[r2SCAN] Ga3FeTa2 (P63/mmc, hexagonal): resistivity–mean free path product along the worst axis = 31.0 ×10⁻¹⁶ Ω m²
[r2SCAN] SrNi5Ge2 (Immm): resistivity–mean free path product along the worst axis = 19.5 ×10⁻¹⁶ Ω m²
[r2SCAN] InIr4Sc3 (R-3m, rhombohedral): resistivity–mean free path product along the worst axis = 355 ×10⁻¹⁶ Ω m²
[r2SCAN] Co3FeHf2 (R-3m, rhombohedral): resistivity–mean free path product along the worst axis = 18.0 ×10⁻¹⁶ Ω m², spin polarisation of the current = 46 %
[r2SCAN] Ni4CaSi4 (I4/m, tetragonal): resistivity–mean free path product along the worst axis = 40.8 ×10⁻¹⁶ Ω m²
[r2SCAN] In2Mg3Sr (C2/m, monoclinic): resistivity–mean free path product along the worst axis = 36.2 ×10⁻¹⁶ Ω m²
[r2SCAN] CuIrRh4 (C2/m, monoclinic): resistivity–mean free path product along the worst axis = 7.59 ×10⁻¹⁶ Ω m², spin polarisation of the current = -1 %
[r2SCAN] InPtMgCa (Cmc21, orthorhombic): resistivity–mean free path product along the worst axis = 40.2 ×10⁻¹⁶ Ω m²
[r2SCAN] Ni5Pd4 (I4/mmm): resistivity–mean free path product along the worst axis = 7.58 ×10⁻¹⁶ Ω m², spin polarisation of the current = 36 %
[r2SCAN] Cr3NiIr4 (I4/mmm): resistivity–mean free path product along the worst axis = 22.9 ×10⁻¹⁶ Ω m²
[r2SCAN] SnU2N2 (I4/mmm, tetragonal): resistivity–mean free path product along the worst axis = 66.4 ×10⁻¹⁶ Ω m², spin polarisation of the current = -58 %
[r2SCAN+rVV10] BaCaIrGa (R3m): resistivity–mean free path product along the worst axis = 36.2 ×10⁻¹⁶ Ω m²
[r2SCAN] InAuAg3 (Pnma, orthorhombic): resistivity–mean free path product along the worst axis = 17.7 ×10⁻¹⁶ Ω m²
[r2SCAN] Au8Ag2Mn (C2/m, monoclinic): resistivity–mean free path product along the worst axis = 12.9 ×10⁻¹⁶ Ω m², spin polarisation of the current = 33 %
[r2SCAN] AlCo2Si (P4/mmm, tetragonal): resistivity–mean free path product along the worst axis = 12.0 ×10⁻¹⁶ Ω m², spin polarisation of the current = 58 %
[r2SCAN+rVV10] Bi4PtPdSr2 (Amm2, orthorhombic): resistivity–mean free path product along the worst axis = 57.2 ×10⁻¹⁶ Ω m²
[r2SCAN] Ti2YBa3O9 (P-3m1, trigonal): resistivity–mean free path product along the worst axis = 147 ×10⁻¹⁶ Ω m², spin polarisation of the current = -100 %
[r2SCAN] Ga11PdMg17 (Cm, monoclinic): resistivity–mean free path product along the worst axis = 22.7 ×10⁻¹⁶ Ω m²
[r2SCAN] Ga4Pt2MgY (Amm2, orthorhombic): resistivity–mean free path product along the worst axis = 20.2 ×10⁻¹⁶ Ω m²
[r2SCAN] SnCo2Zr6 (Immm, orthorhombic): resistivity–mean free path product along the worst axis = 27.2 ×10⁻¹⁶ Ω m², spin polarisation of the current = 20 %
[r2SCAN] RuFeYGe2 (I-4m2, tetragonal): resistivity–mean free path product along the worst axis = 25.4 ×10⁻¹⁶ Ω m²
[r2SCAN] Rh7La3Ge2 (R-3m, rhombohedral): resistivity–mean free path product along the worst axis = 21.9 ×10⁻¹⁶ Ω m²
[r2SCAN] CuGd2Si3 (Fmmm, orthorhombic): resistivity–mean free path product along the worst axis = 44.5 ×10⁻¹⁶ Ω m²
[r2SCAN] NbSi (Pnma, orthorhombic): resistivity–mean free path product along the worst axis = 15.4 ×10⁻¹⁶ Ω m²